{"formula": "MoMnCoZn", "sg": "F-43m, No. 216", "xc": "PBEsol", "formation energy [eV atom⁻¹]": 0.05}